ThLa2O4Te (P4/mmm) was studied in DD-r2SCANH with spin-orbit coupling, where its difference between the lowest direct and fundamental band gaps (E_dir − E_g) in DD-r2SCANH equals 0.05 eV. defect chalcopyrite CdGa2Te4 (I-4) was studied in DD-r2SCANH with spin-orbit coupling, where its difference between the lowest direct and fundamental band gaps (E_dir − E_g) in DD-r2SCANH equals 0.04 eV. Within DD-r2SCANH with spin-orbit coupling, CsRuC3N3 (Fm-3m) is found to have a difference between the lowest direct and fundamental band gaps (E_dir − E_g) in DD-r2SCANH of 0.06 eV. CsIO3 (Pmn2_1) was studied in DD-r2SCANH with spin-orbit coupling, where its difference between the lowest direct and fundamental band gaps (E_dir − E_g) in DD-r2SCANH equals 0.00 eV.